Computed values

1. bixbyite In2O3 (Ia-3), Na on In's site, on the In site with 6 O neighbours at a mean 2.19 Å, net spin 1 μB at charge +1 and 0 μB at charge 0: r²SCAN (remark: the same atoms are lower as another defect; such barriers missed their lab check, and real ones can be far lower) height of the crossing point above the initial-state minimum in the configuration coordinate diagram, electron capture at q = +1 0.00 eV
2. HBr on an AlN(0001) slab with OH on three out of four top Al atoms and H2O on the others, molecular adsorbate, areal density 1.00 nm⁻²: r2SCAN+rVV10 (remark: the slab has an unscreened polarization field; the surface is metastable, as it has a lower form; at best metastable, as a reacted form is lower in r2SCAN+rVV10) net Bader charge of the adsorbate -0.01 e, shift in the local vacuum level above the surface upon adsorption 0.25 eV
3. A-La2O3, Ir_La center, atoms exchanged with reservoirs of the pure elements: r2SCAN with HSE06 band edges (remark: not checked against measurements) formation energy for EF in the middle of the band gap 8.73 eV, most stable charge state with the Fermi level at midgap 0.00 e
4. monoclinic HfO2 (P21/c, no. 14), Ca_Hf-W_Hf associate, charge -1, spin 1/2, about C1 symmetry, nucleus: Ca with 7 O at 2.20 to 2.41 Å, part of the defect, 3.28 Å from the atom with the most spin: r2SCAN on HSE06 geometries (remark: the isotropic part lacks core polarization) A_iso(⁴³Ca) -2.12 MHz, anisotropic ⁴³Ca hyperfine constant b (A∥ = a + 2b) -0.25 MHz
5. BN (F-43m, no. 216), Mg_B-H_i associate, minimum-energy configuration at every charge state: HSE (remark: not checked against measurements) lowest principal elastic dipole moment at charge 0 (positive sign: defect expands the lattice) 26.6 eV, middle principal value of the elastic dipole tensor Pij at q = 0 (positive = expands the crystal) 32.6 eV, largest principal value of the elastic dipole tensor in charge state 0 (positive for lattice expansion) 32.6 eV
6. InGaZnO4 (P2/m, no. 10), Mg_Zn-F_i associate, ordered cation arrangement, net magnetization 2 μB (q = +1), 1 μB (q = 0), local-minimum rather than ground-state structure for q = 0: DD-r2SCAN (remark: the same atoms are lower as another defect; the spin is unsure) transition level ε(+1/0) measured from the VBM 1.05 eV, transition level ε(+1/0) measured down from the CBM 3.03 eV
7. aqueous conversion of [Mn(C6H6O7)(H2O)3] (octahedral, sextet, ligand bound by 1 alcohol OH and 2 carboxyl O, protonated at carboxyl O and coordinated alcohol O) to [Mn(C6H6O7)(H2O)4] (octahedral, sextet, ligand bound by 1 alcohol OH and 1 carboxyl O, protonated at carboxyl O and coordinated alcohol O), balanced by liquid water; ligand, in any protonation state: citrate: PBE0-D3(BJ)/SMD//B3LYP-D4 with no outer waters (remark: not checked against measurements) standard free energy change ΔG° at 25 °C 12.7 kJ mol⁻¹
8. Ga-Zn-O in the amorphous phase (Ga:Zn at. ratio 5:1), Ga atom (neighbours O at 1.82, 1.82, 1.88 and 1.88 Å; nearest metal Ga at 3.03 Å; 3.62 Å from the defect) at an O vacancy holding two H (charge +1; as two H on metals; the missing O was bonded to 2 Ga and 1 Zn; nearest metals Ga at 1.8 Å, Ga at 2.2 Å, Zn at 2.3 Å, Ga at 2.9 Å and Ga at 3.2 Å): LAK on r2SCAN geometries (remark: a learned potential made the glass; the structure isn't a minimum in HSE06; this form is never the stable one in HSE06) Ns↑ − Ns↓ in the atom's PAW sphere -0.001 electrons, atomic p spin population (PAW sphere) 0.000 electrons, d-orbital spin population in the atom's PAW sphere 0.001 electrons
9. bare Rh(111), ordered monolayer of the alcohol C18H38O (R-OH → RO* + ½ H2, R = octadecyl), 4.6 molecules per nm², 2 per cell: BEEF-vdW on rev-vdW-DF2 geometries (remark: not checked against measurements) reaction energy per molecule relative to the uncoated surface and gas-phase molecules (negative = favorable) -1.12 eV, work function of the bare surface 5.36 eV
10. perovskite (CaTiO3)_8 cell with Zn occupying 1 and Nb occupying 2 of the Ti positions, stress-free P1 structure, lowest-energy arrangement identified: LDA (remark: not checked against measurements) calculated electronic band gap 1.53 eV
11. clean Si0.5Ge0.5(001)-2×1, band of the wag of SiH2 bonded to two Si (mixed with the twist of SiH2 bonded to two Si; rock of SiH3 bonded to Si; one mode per cell) at the reacting site after the step Si2H6(g) → Si2H5* + H* (at the two atoms of one dimer (bare Si and bare Si)), 2.5 nm² cell: GGA-PBEsol (remark: the product may have lower forms) ω_harm 642 1/cm
12. aqueous cleavage of the Si-O bond of Si(OH)3-OC(O)CH3 (a cluster model of deposited SiO2) by OH⁻, associative pathway, 3 additional explicit waters, etchant concentration 1 mol/L: ωB97M-V/SMD//B3LYP-D4 (remark: this method missed its lab check) maximum Gibbs energy rise from the reactants or any minimum to a later transition state at 25 °C 51.0 kJ mol⁻¹, base-10 logarithm of the per-bond Eyring rate in s⁻¹ at 25 °C and an etchant concentration of 1 mol L⁻¹ 3.9, log_10 of the per-bond second-order Eyring rate constant (M⁻¹ s⁻¹) at 25 °C in the dilute limit 7.5
13. CuAl2 (I4/mcm, no. 140), indium atoms randomly occupying aluminum lattice sites, 37% of Al sites, equivalent to 24.8 per 100 total lattice sites: LDA on PBEsol geometries density of states at the Fermi level 0.31 states/(eV atom)
14. CH3CHO adsorbed on Al-terminated NiAl(100): optB88-vdW//rev-vdW-DF2 (remark: the same calculation in rev-vdW-DF2 missed its lab check on binding energies) adsorption free energy in the harmonic approximation at 200 °C and 10 Pa -1.21 eV, adsorption free energy in the harmonic approximation at 300 °C and 10 Pa -0.93 eV, adsorption free energy in the harmonic approximation at 400 °C and 10 Pa -0.65 eV
15. HfO2 with the monoclinic P21/c structure and dual cation substitution by Ba (3.12%) and Ta (6.25%), zero stress, one Hf29Ta2BaO64 special quasirandom structure (SQS): HSE direction-averaged clamped-strain static permittivity 18.7, smallest principal value of εr^S (static) 15.3, ε2^S (static, ε1^S ≤ ε2^S ≤ ε3^S, principal values) 19.6, highest principal static relative permittivity at constant strain 21.2
16. Ga7AlAs8 (F-43m), interstitial Ta, an ordered alloy, in the growth that favours it most, with chemical potentials relative to the elements of -0.51 eV for Ta: r2SCAN with HSE06 band edges (remark: a lower state may be missing; not checked against measurements) defect formation energy of the +3 charge state for EF at the valence band edge 3.05 eV, defect formation energy of the +2 charge state for EF at the valence band edge 2.89 eV, defect formation energy of the +1 charge state for EF at the valence band edge 3.65 eV, defect formation energy of the 0 charge state for EF at the valence band edge 4.85 eV, defect formation energy of the -1 charge state for EF at the valence band edge 6.43 eV, formation energy for EF in the middle of the band gap 4.37 eV
17. added Ni atom in a-ZrO2, +2 charge state, average over supercells: r²SCAN (remark: a learned potential made the glass; an electronic state is unsure) Bader charge of Ni at the highest-energy point of the migration path 1.15 e, total magnetisation at the diffusion saddle point 1.3 μB, shortest interatomic distance to Ni at the migration transition state 1.83 Å, elastic strain energy of the glass network at the migration transition state 3.89 eV
18. amorphous phase of In-Ga-Zn-O with 1:1:2 cation stoichiometry, O atom (neighbours Zn at 1.91 Å (which has 3 O), Ga at 1.92 Å (4 O), In at 2.22 Å (6 O), Zn at 2.30 Å (3 O); 2.72 Å from the defect) at an O vacancy holding one H (charge -1; as H on metal; the missing O was bonded to 1 In and 3 Zn; nearest metals Zn at 1.7 Å, In at 1.8 Å, Zn at 2.2 Å, Zn at 2.5 Å and Zn at 3.5 Å): HSE06 ΔSCF on r2SCAN geometries (remark: not checked against measurements; a learned potential made the glass; it may ionize in a larger cell; metals trap two of the electrons, and in HSE06 such forms are almost never as stable as charge +1; without the cell's charged background, about 0.2 eV higher per unit of positive charge) oxygen 1s core-level binding energy minus its mean value in the film without defects 0.26 eV
19. zero-bias junction of FE Hf0.5Zr0.5O2(001) (Pca2_1) with Ti-terminated TiN(111) on both sides, 8 cation planes thick, ordered alloy, rock-salt TiN strained to fit the film, single domain, polarization counted from cubic fluorite, with Si in place of all the outermost cations at its top interface, polarized away from the top interface: PBEsol on r2SCAN+rVV10 geometries (remark: not checked against measurements; an interface reacted; the film became distorted at an interface; the reference film became distorted at an interface) n-type Schottky barrier shift at the top interface with respect to the stoichiometric case 0.59 eV
20. (110)-oriented silicon with hydrogen surface termination outside the reaction site, band of the antisymmetric C-H stretch of CH3 bonded to Si (2 modes per cell) at the reacting site after the step SiH3CH3(g) → SiH3* + CH3* (at two bonded surface atoms (bare Si and bare Si)), cell covering 1.3 square nanometres: GGA-PBEsol (remark: the product may have lower forms) average bond length for the stretching mode 1.103 Å
21. CH2CHCHCH2 adsorbate on the Hf/N-terminated HfN(100) facet: detailed balance with unit sticking on RPBE//rev-vdW-DF2 (remark: the same calculation in rev-vdW-DF2 missed its lab check on binding energies) desorption rate constant at 200 °C, log10(k/s⁻¹) 2.6, desorption rate constant at 300 °C, log10(k/s⁻¹) 5.2, desorption rate constant at 400 °C, log10(k/s⁻¹) 7.0
22. Mo on the Al site at the coincidence interface between RuAl(110) and Ta-terminated TaN(0001) in the WC structure, area per solute 1.51 nm², supercell with 6:10 surface cells, rotation angle 24.7°, in-plane strains in TaN of 1.6% and -0.5%: RPBE (remark: not checked against measurements; an idealized interface, with no sites tried inside the TaN) energy change on moving the solute from a substitutional site in bulk RuAl to the most stable segregation site 0.06 eV
23. reaction CH3C(O)OOH + Ge(GeH3)3(OGeH3) → CH3COOH + Ge(GeH3)2(OGeH3)2 in aqueous solution, in pure water, 1 M undissociated molecules, continuum solvation only: LC-ωPBE-D3(BJ)/SMD//B3LYP-D4 (remark: checked against only a few measurements) ΔG of reaction (25 °C) -367.7 kJ mol⁻¹
24. Ga-Zn-O in the amorphous phase (Ga:Zn at. ratio 2:1), O atom (neighbours Zn at 1.95 Å (which has 4 O), Ga at 2.02 Å (4 O), Zn at 2.05 Å (4 O), Zn at 2.12 Å (4 O); 3.97 Å from the defect) at an O vacancy (charge +2; the missing O was bonded to 3 Ga; nearest metals Ga at 2.5 Å, Ga at 3.3 Å, Zn at 3.3 Å, Zn at 3.4 Å and Ga at 3.5 Å): LAK on r2SCAN geometries (remark: such values missed their lab check; a learned potential made the glass; includes a lasting rearrangement of the glass) electric quadrupole coupling constant C_Q of the O-17 nucleus -3.77 MHz, η (EFG) 0.48
25. SiMe4 adsorbed on fluorinated rutile TiO2(110), with 5.2 terminal F and 5.2 bridging F per nm², molecular adsorbate, areal density 0.87 nm⁻²: rev-vdW-DF2//r2SCAN+rVV10 (remark: not checked against measurements; depends on the slab's thickness; the surface is metastable, as it has a lower form) E_slab+ads − E_slab − E_ads,free -0.28 eV
26. vapor-phase oxidative addition (OA) step RhH(PF3)3 + CH4 → RhH2(CH3)(PF3)3: PBE0-D3(BJ)//ωB97X-D3(BJ) (remark: the same calculation in ωB97M-V missed its lab check on activation energies) activation enthalpy ΔH‡ at 298 K for the singlet pathway from isolated reactants 80.9 kJ mol⁻¹
27. an NbOI2-type monolayer of NbOBr2, at -1% biaxial strain, uniform polarization reversal at fixed lattice, s is the path length over all atoms: r2SCAN+rVV10 (remark: not checked against measurements) energy along the path relative to s = 0, at s = 0.09 Å 3.2 meV per 8-atom cell, energy along the path relative to s = 0, at s = 0.15 Å 3.2 meV per 8-atom cell, energy along the path relative to s = 0, at s = 0.24 Å 0.0 meV per 8-atom cell, energy along the path relative to s = 0, at s = 0.3 Å 2.3 meV per 8-atom cell, energy along the path relative to s = 0, at s = 0.37 Å 2.9 meV per 8-atom cell
28. GaN, F_N-Mn_Ga associate, charge -1, spin 5/2, about C1 symmetry, nucleus: Mn with 3 N at 2.04 to 2.09 Å and 1 F at 2.09 Å, part of the defect and with the most spin: DD-PBE0 on HSE06 geometries net spin within the atom's Voronoi cell 4.521 electrons
29. ScF3(100) at its fivefold site, ligand transfer F* + In(CH3)3 → CH3* + InF(CH3)2, which hands CH3 to a top Sc atom (originally bonded to 5 F), 1.62 nm² cell: r2SCAN+rVV10 (remark: not checked against measurements; the product has a lower form) energy of reaction between the separated reactants and the separated products 1.92 eV
30. HCOOH(ads) → COOH(ads) + H(ads) on acetylacetonate-covered Mo(321) (1.8 ligands/nm²), 1.67 nm² cell, acac: acetylacetonate: r2SCAN+rVV10//rev-vdW-DF2 (remark: not checked against measurements; the layer has a lower arrangement that the search missed) ΔrE for separately adsorbed species -0.95 eV
31. post-reaction complex of the ligand exchange MoH(O)2Cl + SiH4 → MoH2(O)2 + SiH3Cl in the gas phase, multiplicity: singlet: ωB97X-D3(BJ) Si-Cl internuclear distance for the bond formed in going from reactants to products 2.11 Å, MBO(Si–Cl) for the bond formed during the reaction 0.93
32. 4H-SiC (P63mc, no. 186), Al_Si-B_C associate, 4H polytype, charge -1, spin 1/2, on the hexagonal site of Si and the quasi-cubic site of C, about Cs symmetry, nucleus: C with 3 Si at 1.85 Å and 1 Al at 1.96 Å, 3.29 Å from the atom with the most spin: DD-PBE0 on HSE06 geometries ¹³C isotropic hyperfine parameter a_iso 8.53 MHz, dipolar ¹³C hyperfine coupling constant T (A∥ = a_iso + 2T) 3.43 MHz, net spin within the atom's Voronoi cell 0.030 electrons